1. reaction Ti(N(CH3)2)2Cl2(g) + 2 (CH3)2NNH2(g) → TiN(s) + 4 CH3NCH2(g) + 2 H2(g) + 1/6 N2(g) + 2 HCl(g) + 2/3 NH3(g): r²SCAN+rVV10//rev-vdW-DF2 (remark: this method missed its lab check, putting depositions too far uphill) electronic reaction energy 3.40 eV, reaction free energy with each gas at 1 bar (200 °C) -1.39 eV, reaction free energy with each gas at 1 bar (300 °C) -2.19 eV, reaction free energy with each gas at 1 bar (400 °C) -3.00 eV
2. gas-phase ligand exchange Ti(CH3)2Cp2 + AlH3 → TiH(CH3)2Cp + AlH2Cp: transition-state theory with Eckart tunneling on ωB97M-V//ωB97X-D3(BJ) (remark: not checked against measurements) log10 of the rate constant in cm³ molecule⁻¹ s⁻¹ (100 °C, high-pressure limit) -20.2, log10 of the rate constant in cm³ molecule⁻¹ s⁻¹ (200 °C, high-pressure limit) -18.9, log10 of the rate constant in cm³ molecule⁻¹ s⁻¹ (300 °C, high-pressure limit) -18.0, log10 of the rate constant in cm³ molecule⁻¹ s⁻¹ (400 °C, high-pressure limit) -17.4
3. C-type yttrium oxide, silicon–hydrogen defect pair (Si_Y–Hᵢ), charge +2, on the Y site with 6 O at 2.25 to 2.33 Å, atom: Y with 6 O at 2.22 to 2.45 Å and 1 H at 2.33 Å, 2.3 Å from the defect: PBEsol ΔSCF on r²SCAN geometries (remark: such values missed their lab check, which had only other elements) core-level Y 3d binding-energy shift (relative to the same site in the perfect crystal) 0.73 eV, core-level Y 3d binding-energy shift (relative to the mean over Y's sites in the perfect crystal) 0.70 eV
4. hydroxylated β-Ga2O3(010), with 5.8 terminal OH and 5.8 bridging OH per nm², reaction O-H* + O-Ga(NMe2)2* → (O)2Ga(NMe2)* + HNMe2 (later ligand exchange; following O-H* + Ga(NMe2)3 → O-Ga(NMe2)2* + HNMe2; the grafted Ga is bonded to one O and one OH of the surface), 1.37 nm² cell: HSE06-D3(BJ)//r²SCAN+rVV10 (remark: not checked against measurements; other bonds change too) reaction energy (to the separated products) 0.86 eV, reaction energy (to the adsorbed products, before desorption) 0.21 eV, desorption energy of the gaseous product 0.65 eV